Computed values

Ti2PdNi3Al2 (P-4m2, #115), shear strain of +1.5% between the [001] and [100] directions by r²SCAN (remark: without LO-TO splitting) → maximum zone-center phonon frequency (no LO-TO splitting) 351 1/cm
Hg2Zn2STe3 (Pm, #6) by PET-OMat-S (machine-learned potential) → atomic volume 30.6 Å3/atom
WMoSn (I4/mmm), +1% biaxial strain in the (001) plane, other dimensions held by r²SCAN (remark: without LO-TO splitting) → maximum zone-center phonon frequency (no LO-TO splitting) 246 1/cm
CsK3H4 (I4/mmm), at 4.5 GPa by r²SCAN → dilatation ΔV/V -20.38 %
GaSbNAs (Pmn2_1, #31) by WC → atomic volume 20.0 Å3/atom
AlGa3P4 (P3m1, #156), shear strain of +1.8% between the [0001] and [1-100] directions by HSE06 → avg. NN distance rNN 2.362 Å, shortest Ga–X distance (X in the first shell) 2.361 Å, maximum distance from Ga to its first-shell neighbors 2.377 Å
PdNiGe (P4/nmm, #129), +0.5% [110] uniaxial strain by LDA → atomic volume 13.0 Å3/atom
YMnPb (P63/mmc), on the lattice of ScMnPb by PBEsol+SOC → magnetic moment 0.96 μB/atom
LaRh2B2O (I4/mmm), +1.5% shear strain between [110] and [001] by r2SCAN+SOC → DOS within ~0.2 eV of EF 0.337 states/eV per atom, strain energy per atom 0.822 meV per atom, shear stress τ 1.381 GPa
6H-zinc sulfide (P6_3mc, #186), P = 4.5 GPa by PBEsol → calculated direct band gap 2.331 eV; vs experiment: ZnS (6H, P63mc) at ambient pressure: band gap 3.84 eV
Ta2W2CN3 (Pm) by PBEsol → calculated E_gap 0.00 eV
BiGaTeO6 (P312, #149) by r2SCAN+D3(BJ) → ΔEf -1.53 eV per atom
Fr3AtI2Br3Cl3 (Cm) by r²SCAN → mean interatomic distance between iodine and its 2 nearest neighbouring atoms 2.642 Å, mean interatomic distance between astatine and its 2 nearest neighbouring atoms 2.708 Å
Cu2CaCl4 (P-42m) by GFN1-xTB (tight binding) (remark: doubtful) → direction-averaged hole mass mh (harmonic mean) 4.900 m_e
Ca2HgNSb (P4/mmm, #123) by PET-MAD-S 1.6 (machine-learned potential) → K0 63 GPa
Cu2CdSnS2Se2 (C2), -0.75% biaxial strain in the (001) plane by M06-2X → calculated direct band gap 3.687 eV